Task: estimate the MACE-MPA-0 (machine-learned potential) result for MgZn4CdTe6 (space group C2, monoclinic).
Answer: min. optical phonon freq. at Γ (imag. as negative) 43.00 cm^-1

Q: What does rVV10 give for Mo4S3Te5 (space group P3m1)?
A: The min. optical phonon freq. at Γ (imag. as negative) is 16.40 cm^-1.